First-principles data

Ti₃Rh in Cmcm, (001) slab, 17.5 Å film by GGA-PBEsol => surface energy 2.22 J/m2
Fe₆CoPtNi₄ in Cm, neutral Fe-site vacancy (V_Fe) (site 6 of 6), 36-atom cell by r2SCAN meta-GGA => density of states within about 0.4 eV of the Fermi level 0.709 states/eV per atom, spin polarisation near the Fermi level -61.75 %, net spin moment of the cell 64.15 μB, largest spin moment on one atom 3.135 μB
MgSiO3 post-perovskite in Cmcm, As substituting for Mg, 1 in 6 by r2SCAN+rVV10 => substitution energy 8.21 eV
AmOCl in P4/nmm, (101) slab, 13.6 Å film by HSE06 hybrid DFT => ionization energy 5.53 eV
Sc₂Cu₂Sn in P4/mbm, (100) slab, 7.1 Å film by r2SCAN meta-GGA => mean distance to the nearest neighbour 2.619 Å, distance between the film's outermost nuclei 5.585 Å, shortest distance between two atoms 2.487 Å
Pt2B in Fddd by LAK => density of states within about 0.4 eV of the Fermi level 0.279 states/eV per atom
PtSSe in P-3m1, sheet, 4 layers by rev-vdW-DF2 => calculated band gap 0.18 eV
Co₂Ni₃Pd₃ in P2/m by r2SCAN meta-GGA => density of states within about 0.4 eV of the Fermi level 1.003 states/eV per atom, spin polarisation near the Fermi level -70.76 %, largest spin moment on one atom 2.035 μB
CaAu₆Zn₆ in C2/m, neutral Zn-site vacancy (V_Zn) (site 2 of 2), 26-atom cell by GGA-PBEsol => density of states within about 0.4 eV of the Fermi level 0.302 states/eV per atom
TiCrAlC in P-6m2, (11-20) slab, 5.8 Å film by r2SCAN meta-GGA => calculated band gap 0.00 eV
NaBaGaF₆ in P312, neutral Ga self-interstitial (Gaᵢ), 27-atom cell by GGA-PBEsol => net spin moment of the cell 1 μB, largest spin moment on one atom 0.129 μB
Mg8Au3Bi2 in Cmmm, neutral Mg vacancy (11-fold site), 26-atom cell, from the pure elements by r2SCAN meta-GGA => defect formation energy 1.32 eV